First-principles data

Within ωB97M-V//r²SCAN+rVV10, the ligand transfer F* + HBr → Br* + HF, which hands Br to a top Zr atom (originally bonded to 5 F and 3 O) on fluorinated monoclinic ZrO2(-111), with 18.0 F per nm² (1.33 nm² cell) (remark: not checked against measurements; the starting site has a lower form; the surface is metastable, as it has a lower form) is found to have an energy of the lowest-energy bound state located relative to the separated reactants of -0.45 eV. Within r²SCAN+rVV10, the ligand transfer F* + BCl3 → Cl* + BFCl2, which hands Cl to a top Ca atom (originally bonded to 7 F) on CaF2(111) (1.52 nm² cell) (remark: not checked against measurements) is found to have an energy of the lowest-energy bound state located relative to the separated reactants of -2.14 eV and an energy change from the most tightly bound state found to the separated products of 1.35 eV. The ligand transfer F* + TiCl4 → Cl* + TiFCl3, which hands Cl to a top Ga atom (originally bonded to 3 F and 2 O; already with 2 Cl in place of as many F) on (010) surface of fluorinated β-Ga2O3, 11.6 F atoms/nm² (lateral cell area of 1.37 nm²) was studied in r²SCAN+rVV10 (remark: not checked against measurements; the surface is metastable, as it has a lower form), where its energy of the lowest-energy bound state located relative to the separated reactants equals -1.92 eV. The ligand transfer F* + HI → I* + HF, which hands I to a top Hf atom (originally bonded to 5 F and 1 O) on amorphous HfO2 with 6.7 F per nm² (1.19 nm² cell) was studied in rev-vdW-DF2//r²SCAN+rVV10 (remark: not checked against measurements; one patch of a glass that a learned potential made; the surface is metastable, as it has a lower form), where its energy of the lowest-energy bound state located relative to the separated reactants equals -0.55 eV and its energy change from the most tightly bound state found to the separated products equals 0.87 eV. Within rev-vdW-DF2//r²SCAN+rVV10, the ligand transfer F* + Ga(NMe2)3 → NMe2* + GaF(NMe2)2, which hands NMe2 to a top Zr atom (originally bonded to 6 F) on β-ZrF4(100) (1.54 nm² cell) (remark: not checked against measurements) is found to have an energy of the lowest-energy bound state located relative to the separated reactants of -1.98 eV and an energy change from the most tightly bound state found to the separated products of 1.93 eV. Within r²SCAN+rVV10, the ligand transfer F* + SiBr4 → Br* + SiFBr3, which hands Br to a top Zn atom (originally bonded to 5 F) on ZnF2 (110) (lateral cell area of 1.65 nm²) (remark: not checked against measurements) is found to have an energy of the lowest-energy bound state located relative to the separated reactants of -1.86 eV and an energy change from the most tightly bound state found to the separated products of 0.90 eV. The ligand transfer F* + HCl → Cl* + HF, which hands Cl to a top Al atom (originally bonded to 6 F) on six-coordinate site of α-AlF3(01-12) (lateral cell area of 1.92 nm²) was studied in RPBE//r²SCAN+rVV10 (remark: not checked against measurements), where its energy of the lowest-energy bound state located relative to the separated reactants equals -0.50 eV and its energy change from the most tightly bound state found to the separated products equals 0.92 eV. The ligand transfer F* + AlCl(CH3)2 → Cl* + AlF(CH3)2, which hands Cl to a top In atom (originally bonded to 6 F; already with 1 Cl in place of as many F) on InF3 (01-12) (lateral cell area of 1.17 nm²) was studied in r²SCAN+rVV10 (remark: not checked against measurements), where its energy of the lowest-energy bound state located relative to the separated reactants equals -2.65 eV.